Computed values

* T′-praseodymium cuprate (I4/mmm, #139), evaluated at temperature T = 600 K: r²SCAN intragrain lattice thermal conductivity along a for a grain size of 100 nm 3.7 W/m-K, κ_L along b in a single 100 nm grain 3.7 W/m-K, intragrain lattice thermal conductivity along c for a grain size of 100 nm 1.8 W/m-K
* SrAl2Te4 (I422, #97), evaluated at temperature T = 300 K: r2SCAN+rVV10 intragrain lattice thermal conductivity along a for a grain size of 100 nm 0.82 W/m-K, κ_L along b in a single 100 nm grain 0.82 W/m-K, intragrain lattice thermal conductivity along c for a grain size of 100 nm 2.4 W/m-K
* alpha-iron(II) sulfate, evaluated at temperature T = 300 K: r2SCAN+U intragrain lattice thermal conductivity along a for a grain size of 100 nm 5.5 W/m-K, κ_L along b in a single 100 nm grain 3.5 W/m-K, intragrain lattice thermal conductivity along c for a grain size of 100 nm 4.1 W/m-K
* Cd2OS (Cm, #8), evaluated at temperature T = 300 K: r²SCAN intragrain lattice thermal conductivity along a for a grain size of 100 nm 2.4 W/m-K, κ_L along b in a single 100 nm grain 3.8 W/m-K, intragrain lattice thermal conductivity along c for a grain size of 100 nm 2.6 W/m-K
* Bi2CuO4 (I4cm), at 600 K: r²SCAN intragrain lattice thermal conductivity along a for a grain size of 100 nm 2.1 W/m-K, κ_L along b in a single 100 nm grain 2.1 W/m-K, intragrain lattice thermal conductivity along c for a grain size of 100 nm 2.8 W/m-K
* Y2CoMnO6 (P21/c), at 300 K: r2SCAN+U intragrain lattice thermal conductivity along a for a grain size of 100 nm 4.2 W/m-K, κ_L along b in a single 100 nm grain 4.3 W/m-K, intragrain lattice thermal conductivity along c for a grain size of 100 nm 4.4 W/m-K
* Li2BeSiTe4 (I-4, #82), evaluated at temperature T = 600 K: r2SCAN+rVV10 intragrain lattice thermal conductivity along a for a grain size of 100 nm 1.7 W/m-K, κ_L along b in a single 100 nm grain 1.7 W/m-K, intragrain lattice thermal conductivity along c for a grain size of 100 nm 2.0 W/m-K
* CdCl2-type magnesium dichloride, evaluated at temperature T = 600 K: r2SCAN+rVV10 intragrain lattice thermal conductivity along a for a grain size of 100 nm 4.2 W/m-K, κ_L along b in a single 100 nm grain 4.2 W/m-K, intragrain lattice thermal conductivity along c for a grain size of 100 nm 0.54 W/m-K
* Ag2MgSiTe4 (I-42m, #121), evaluated at temperature T = 300 K: r2SCAN+rVV10 intragrain lattice thermal conductivity along a for a grain size of 100 nm 0.86 W/m-K, κ_L along b in a single 100 nm grain 0.86 W/m-K, intragrain lattice thermal conductivity along c for a grain size of 100 nm 0.52 W/m-K
* MgCdS2 (P-4m2), at 300 K: r²SCAN intragrain lattice thermal conductivity along a for a grain size of 100 nm 5.8 W/m-K, κ_L along b in a single 100 nm grain 5.8 W/m-K, intragrain lattice thermal conductivity along c for a grain size of 100 nm 2.0 W/m-K
* In2Ga3P3S3 (Pmm2, #25), evaluated at temperature T = 300 K: r²SCAN intragrain lattice thermal conductivity along a for a grain size of 100 nm 8.3 W/m-K, κ_L along b in a single 100 nm grain 2.0 W/m-K, intragrain lattice thermal conductivity along c for a grain size of 100 nm 3.3 W/m-K
* Sr2MgBi2 (Cmc21, #36), evaluated at temperature T = 300 K: r2SCAN+rVV10 intragrain lattice thermal conductivity along a for a grain size of 100 nm 1.4 W/m-K, κ_L along b in a single 100 nm grain 0.78 W/m-K, intragrain lattice thermal conductivity along c for a grain size of 100 nm 1.1 W/m-K
* TaO2I (Cmcm), at 600 K: r2SCAN+rVV10 intragrain lattice thermal conductivity along a for a grain size of 100 nm 8.3 W/m-K, κ_L along b in a single 100 nm grain 0.43 W/m-K, intragrain lattice thermal conductivity along c for a grain size of 100 nm 5.4 W/m-K
* scandium sesquisulfide (C2/m, #12), evaluated at temperature T = 300 K: r²SCAN intragrain lattice thermal conductivity along a for a grain size of 100 nm 3.9 W/m-K, κ_L along b in a single 100 nm grain 3.8 W/m-K, intragrain lattice thermal conductivity along c for a grain size of 100 nm 3.1 W/m-K
* BaRuTeO6 (P312, #149), evaluated at temperature T = 600 K: r²SCAN intragrain lattice thermal conductivity along a for a grain size of 100 nm 2.9 W/m-K, κ_L along b in a single 100 nm grain 2.9 W/m-K, intragrain lattice thermal conductivity along c for a grain size of 100 nm 1.3 W/m-K
* MgBeS2 (Cm, #8), evaluated at temperature T = 300 K: r²SCAN intragrain lattice thermal conductivity along a for a grain size of 100 nm 9.0 W/m-K, κ_L along b in a single 100 nm grain 16 W/m-K, intragrain lattice thermal conductivity along c for a grain size of 100 nm 10 W/m-K